{"compound": "Ni5Sn", "space_group": "#12", "method": "r2SCAN", "volume [Å³/atom]": 12}